Simulation summary

Q: What does PW91 give for a sheet of Ge2BiSb3Te8 (+1.5% biaxial strain in its plane) (remark: doubtful)?
A: The ionization energy is 4.70 eV.

Q: What does DFT (LDA) give for a 2D slab of germanium selenide (+6% uniaxial strain along a shortest lattice vector) (remark: doubtful: the k-points may have missed a band edge, or a crossing of bands)?
A: The ionization energy is 4.47 eV.

Task: estimate the DFT-r2SCAN result for a 2D slab of platinum diselenide (-0.5% uniaxial strain in its plane, at right angles to a shortest lattice vector).
Answer: ionization energy 5.92 eV

Q: What does DFT (LDA) give for a 2D slab of Mo2S3Se (remark: doubtful)?
A: The ionization energy is 5.80 eV.

Task: estimate the HSE06@PBE result for a sheet of Al4TeSSe2 (remark: doubtful).
Answer: ionization energy 5.85 eV

Task: estimate the DFT-r2SCAN result for a 2D slab of GeSb2Se2Te2 (remark: doubtful).
Answer: ionization energy 4.41 eV

Q: What does DFT-HSE06 give for a sheet of MoSeTe (remark: doubtful)?
A: The ionization energy is 5.14 eV.

Task: estimate the RPBE result for a 2D slab of molybdenum dioxide (+2% biaxial strain in its plane).
Answer: ionization energy 6.43 eV

Q: What does DFT-PBE give for a sheet of Bi3AsSe6 (+4.8% uniaxial strain along a shortest lattice vector, other dimensions held) (remark: doubtful)?
A: The ionization energy is 5.93 eV.

Task: estimate the DFT-PBEsol result for a 2D slab of ScBiSe2Te.
Answer: ionization energy 5.88 eV

Task: estimate the DFT-PBEsol result for a 2D slab of SnSSe (remark: doubtful).
Answer: ionization energy 5.88 eV

Task: estimate the PW91 result for a 2D slab of gallium selenide.
Answer: ionization energy 5.87 eV

Task: estimate the PBE+D3(BJ) result for a 2D slab of CdMgCl4 (-2% uniaxial strain in its plane, at right angles to a shortest lattice vector).
Answer: ionization energy 7.88 eV

Task: estimate the HSE06@PBE result for a 2D slab of zirconium disulfide (+1% biaxial strain in its plane).
Answer: ionization energy 7.08 eV

Task: estimate the revPBE result for a 2D slab of Sn2HfSe6.
Answer: ionization energy 5.63 eV

Q: What does optB86b-vdW give for a 2D slab of chromium oxybromide?
A: The ionization energy is 5.30 eV.

Task: estimate the DFT (LDA) result for a 2D slab of InSbSe2Te (on the lattice of BiSbSe2Te) (remark: doubtful).
Answer: ionization energy 5.61 eV

Task: estimate the DFT-PBEsol result for a 2D slab of TiPbCl3I3.
Answer: ionization energy 6.38 eV

Task: estimate the DFT-PBEsol result for a sheet of Sb2O2ClBr.
Answer: ionization energy 6.68 eV

Q: What does rev-vdW-DF2 give for a 2D slab of GaSbTe3?
A: The ionization energy is 4.92 eV.

Q: What does HSE06@PBE give for a 2D slab of Bi2SrO4 (-0.75% biaxial strain in its plane)?
A: The ionization energy is 5.83 eV.

Q: What does DFT-PBE give for a sheet of In6TeS5 (-0.75% uniaxial strain along a shortest lattice vector) (remark: doubtful)?
A: The ionization energy is 6.32 eV.

Task: estimate the PBEsol+D3 result for a 2D slab of gallium(II) sulfide.
Answer: ionization energy 6.32 eV

Q: What does DFT-PBEsol give for a 2D slab of SnMgO2 (remark: doubtful)?
A: The ionization energy is 3.69 eV.

Q: What does DFT (LDA) give for a 2D slab of tin monoxide (-1% biaxial strain in its plane)?
A: The ionization energy is 5.63 eV.

Q: What does DFT (LDA) give for a 2D slab of GeSb2SeTe3 (remark: doubtful)?
A: The ionization energy is 4.74 eV.

Task: estimate the r2SCAN+rVV10 result for a 2D slab of WSeTe (-1.2% biaxial strain in its plane).
Answer: ionization energy 4.95 eV

Q: What does DFT-PBEsol give for a 2D slab of Si2AsP?
A: The ionization energy is 5.66 eV.

Task: estimate the HSE06+D3(BJ) result for a sheet of Au2AlGaSe2Te2 (remark: doubtful).
Answer: ionization energy 5.95 eV

Q: What does PBE+D3 give for a sheet of GeC (+1.6% uniaxial strain along a shortest lattice vector)?
A: The ionization energy is 4.47 eV.

Q: What does DFT-r2SCAN give for a sheet of HfSnS2Se2 (-1% uniaxial strain in its plane, at right angles to a shortest lattice vector) (remark: doubtful)?
A: The ionization energy is 6.33 eV.

Q: What does DFT-HSE06 give for a sheet of WMoO6 (remark: doubtful)?
A: The ionization energy is 8.99 eV.